First-principles data

DFT-PBEsol run on Sc2TaNbGe2 [P-4m2] finished: electronic density of states near the Fermi level (within about 0.2 eV) = 0.980 states/eV per atom
DFT-HSE06 run on AlCuPt₂ [Pmmm] finished: electronic density of states near the Fermi level (within about 0.2 eV) = 0.174 states/eV per atom, mean Fermi velocity ⟨vF⟩ = 12.10 10⁵ m/s
rVV10 run on β-titanium(III) bromide, at a pressure of 1 GPa (remark: doubtful: the k-mesh, or the interpolation on it, may be too coarse) finished: electronic density of states near the Fermi level (within about 0.2 eV) = 0.950 states/eV per atom, spin polarisation in the vicinity of the Fermi level = 50.88 %, maximum spin magnetic moment on a single atom = 0.133 μ_B
DFT-HSE06 run on Ag₃Au₃Sn₂ [P-6m2], keeping the Ni₃Ag₃Sn₂ lattice finished: electronic density of states near the Fermi level (within about 0.2 eV) = 0.195 states/eV per atom
DFT-PBEsol run on Ru₄V₃Zr [P4/mmm] finished: electronic density of states near the Fermi level (within about 0.2 eV) = 1.162 states/eV per atom, spin polarisation in the vicinity of the Fermi level = 28.74 %, Hill shear modulus = 69.00 GPa, Young's modulus (Voigt–Reuss–Hill average) = 188.6 GPa, C11 = 334.8 GPa, C12 = 181.8 GPa
DFT-PBEsol run on NbPdAl [I4mm] finished: electronic density of states near the Fermi level (within about 0.2 eV) = 0.335 states/eV per atom, mean Fermi velocity ⟨vF⟩ = 5.087 10⁵ m/s, Hill shear modulus = 85.09 GPa, Young's modulus (Voigt–Reuss–Hill average) = 220.7 GPa, C11 = 292.4 GPa, C12 = 109.1 GPa
r²SCAN+rVV10 run on MoSe₃TeZr [P3m1], at a pressure of 4 GPa finished: electronic density of states near the Fermi level (within about 0.2 eV) = 0.398 states/eV per atom
HSE12s run on AgCd₂Fe [P4/mmm] finished: electronic density of states near the Fermi level (within about 0.2 eV) = 0.303 states/eV per atom, spin polarisation in the vicinity of the Fermi level = -24.74 %, maximum spin magnetic moment on a single atom = 3.647 μ_B
mBEEF run on MgHf2Ti [P4/mmm] finished: electronic density of states near the Fermi level (within about 0.2 eV) = 0.853 states/eV per atom, mean Fermi velocity ⟨vF⟩ = 2.812 10⁵ m/s
optB88-vdW run on Al₃MnRh₂ [P4/mmm], (001) plane strained biaxially by +1.5%, remaining dimensions unchanged finished: electronic density of states near the Fermi level (within about 0.2 eV) = 0.355 states/eV per atom, spin polarisation in the vicinity of the Fermi level = 2.62 %, maximum spin magnetic moment on a single atom = 2.412 μ_B
rev-vdW-DF2 run on PdTa₂ [P4/nmm], shear strain of +1.5% between the [001] and [100] directions finished: electronic density of states near the Fermi level (within about 0.2 eV) = 0.810 states/eV per atom
LAK run on Y2ZnIn [P4/mmm] finished: electronic density of states near the Fermi level (within about 0.2 eV) = 0.610 states/eV per atom, mean Fermi velocity ⟨vF⟩ = 4.012 10⁵ m/s
DFT-HSE06 run on Sb3Ga2N4As [R3m] finished: electronic density of states near the Fermi level (within about 0.2 eV) = 0.217 states/eV per atom
r²SCAN-L run on Hf3VC4 [Pmmm] finished: electronic density of states near the Fermi level (within about 0.2 eV) = 0.313 states/eV per atom
HSE12s+SOC run on platinum diantimonide [Fm-3m] finished: electronic density of states near the Fermi level (within about 0.2 eV) = 0.264 states/eV per atom
LAK run on InMg₂NbRh₄ [P4/mmm] (remark: doubtful: the average over energy may be far from the value at the Fermi level itself, and can even change the other way) finished: electronic density of states near the Fermi level (within about 0.2 eV) = 0.281 states/eV per atom